Co₃Pt₅ (space group P4/mmm, No. 123) was studied in PET-OMat-S (machine-learned potential), where its mean atomic volume equals 14.0 Å³ per atom.